{"compound": "AsSbSTe2", "system": "sheet, +0.8% biaxial strain in its plane", "method": "PBE", "remark": "doubtful", "ionization energy [eV]": 5.91}